First-principles data

We ran r2SCAN+rVV10 on an O dangling bond (backed by two Hf) near the interface of amorphous HfO2 on monolayer MoS2 (1.2 Å into the amorphous HfO2 from interface 1, total charge 0, reaction: O-H + H′2 → O-H′ + HH′) (remark: one path at one site in one model; only H's modes are counted; not checked against measurements) and found that its zero-point energy correction to the forward activation energy, with hydrogen is -0.089 eV, its ZPE correction to E_a,fwd with D in place of H is -0.063 eV, its zero-point contribution to the barrier of the back reaction with hydrogen is -0.088 eV, its ZPE(transition state) − ZPE(final state) for deuterium is -0.062 eV, its zero-point vibrational energy (ZPVE) correction to the energy of reaction, with H is -0.001 eV and its zero-point vibrational energy (ZPVE) correction to the energy of reaction, deuterium case is -0.001 eV. We ran DFT-r2SCAN on an O vacancy near the interface of SiO2 on the polar faces of 4H-SiC (model 3) (1.9 Å into the amorphous SiO2 from interface 1, the Si face, (0001), of 4H-SiC against SiO2, total charge 0, reaction: Si-Si + H2 → Si-H + H-Si) (remark: one path at one site in one model; the reactants have a lower arrangement; only H's modes are counted; not checked against measurements) and found that its zero-point energy correction to the forward activation energy, with hydrogen is 0.037 eV, its ZPE correction to E_a,fwd with D in place of H is 0.027 eV, its zero-point contribution to the barrier of the back reaction with hydrogen is -0.110 eV, its ZPE(transition state) − ZPE(final state) for deuterium is -0.078 eV, its zero-point vibrational energy (ZPVE) correction to the energy of reaction, with H is 0.147 eV and its zero-point vibrational energy (ZPVE) correction to the energy of reaction, deuterium case is 0.104 eV. When a Si dangling bond (backed by two Si and one Ge, a model of the Pb1 centre) near the interface of SiO2 on Si0.75Ge0.25(001) strained to Si (1.0 Å into the Si0.75Ge0.25 from interface 1, total charge -1, reaction: Si-H → H in one of that atom's back bonds) is calculated with DFT-r2SCAN (remark: one path at one site in one model; a carrier stays in the bands, so the reacting atoms have another charge; only H's modes are counted, with one too many at the saddle; the same calculation in HSE06 missed its lab check), the zero-point energy correction to the forward activation energy, with hydrogen is -0.018 eV, the ZPE correction to E_a,fwd with D in place of H is -0.013 eV, the zero-point contribution to the barrier of the back reaction with hydrogen is -0.008 eV, the ZPE(transition state) − ZPE(final state) for deuterium is -0.006 eV, the zero-point vibrational energy (ZPVE) correction to the energy of reaction, with H is -0.010 eV and the zero-point vibrational energy (ZPVE) correction to the energy of reaction, deuterium case is -0.007 eV.